First-principles data

HSE06 predicts that Mg4CdHg5S2Se8 in #6 (remark: doubtful: it includes the strain energy of another functional's geometry) has an energy relative to the composition-weighted average of Mg2Cd3SSe4 and Mg2Hg3SSe4 in their R3m forms of 0.584 meV per atom.